Calculations on USn (P4/mmm, #123) with PET-OMat-S (machine-learned potential) (remark: doubtful: it relaxed to a cell whose proportions differ from the given one's by over 8%) yield an elastic constant C11 of 46.29 GPa, an elastic constant C12 of 59.44 GPa, an elastic constant C13 of 62.20 GPa, an elastic constant C33 of 88.34 GPa and an elastic constant C44 of 48.44 GPa.
Calculations on Ba2HgMoO6 (Fm-3m, #225) with PBEsol yield a volume of 15 Å³/atom.
Calculations on Nb3Si4C7 (R3m, #160) with PBEsol yield an energy of formation of 0.0 eV/atom.
Calculations on AuGa3As2Se2 (P-4m2, #115) with PBEsol yield a volume of 24 Å³/atom.